Computed values

DFT-LDA gives Cs2Rb2OAt2 (I4/mmm) a calculated minimum vertical band gap of 0.792 eV.
r2SCAN meta-GGA predicts that CuGa<sub>2</sub>LiSe<sub>4</sub> (I-42m, No. 121) (uniaxial [100] strain of +1%) has a calculated minimum vertical band gap of 0.852 eV.
HSE06 hybrid DFT predicts that GeSi<sub>4</sub>Sn (Imm2, No. 44) (P = 0.5 GPa) has a calculated minimum vertical band gap of 0.884 eV.
HSEsol gives Al<sub>8</sub>AsP<sub>7</sub> (P3m1, No. 156) (in the Ga<sub>8</sub>P<sub>7</sub>As lattice) a calculated minimum vertical band gap of 2.852 eV.
DD-RSH-CAM gives CaN<sub>2</sub>O<sub>8</sub>Sn (C2/m, No. 12) a calculated minimum vertical band gap of 6.990 eV.
RS-DDH gives ScIn2AlN4 (Cmmm) (at 4.5 GPa) a calculated minimum vertical band gap of 2.161 eV.
r2SCAN meta-GGA predicts that Be<sub>2</sub>BiP<sub>3</sub>Sn<sub>2</sub> (C2, No. 5) has a calculated minimum vertical band gap of 0.600 eV.
CAM-B3LYP gives Ge<sub>2</sub>NbO<sub>8</sub>Y (I-4, No. 82) a calculated minimum vertical band gap of 7.824 eV, an isotropic shear modulus μ (Hill approximation) of 92.97 GPa, a Young's modulus (Voigt–Reuss–Hill average) of 244.3 GPa, an elastic stiffness c11 of 410.6 GPa, an elastic stiffness c12 of 179.7 GPa and an elastic stiffness c13 of 138.4 GPa.
PBE0 predicts that RbGaH4 (F-43m) (+1% biaxial strain in the (111) plane, other dimensions held) has a calculated minimum vertical band gap of 6.844 eV.
HSE06 hybrid DFT gives CdHgMgTe<sub>3</sub> (Cm, No. 8) a calculated minimum vertical band gap of 1.490 eV.
r2SCAN+rVV10 gives COS (R3m) a calculated minimum vertical band gap of 5.134 eV.
HSE06 hybrid DFT gives B<sub>2</sub>CTe (I-42d, No. 122) a calculated minimum vertical band gap of 0.974 eV and a directional harmonic mean hole mass ⟨1/m<sub>h</sub>*⟩⁻¹ of 0.375 mₑ.